We ran r²SCAN+rVV10 on the etch step (*O)2Si(CH3)2 + HF(g) → (*O)2SiF(CH3) + CH4(g) (HF replacing CH3) on amorphous SiO2 surface bearing 4.1 Si-CH3 groups per square nanometer (Si site, starting coordination 2 O (1.64, 1.65 Å) + 2 C (1.84, 1.85 Å), rupture of the 1.84 Å bond, lateral cell area 1.45 nm²) (remark: one patch of a glass that a learned potential made; one site of one small amorphous model; charges from the smooth valence density) and found that its Bader charge of the reacting Si atom at the transition state is 3.05 e, its Bader charge of the reacting C atom at the transition state is -0.66 e, its Bader charge of the reacting F atom at the transition state is -0.80 e and its Bader charge of the reacting H atom at the transition state is 0.41 e.